Computed values

Crystal, Space group, Case, Theory, Remark, Surface energy σ [J m⁻²]
Nd2MgSe4, "Fd-3m, no. 227", (100)-oriented surface, r2SCAN+rVV10, may be polar, 0.76
MgZr4N5, "I4/m, no. 87", (310)-oriented surface, r²SCAN, -, 1.55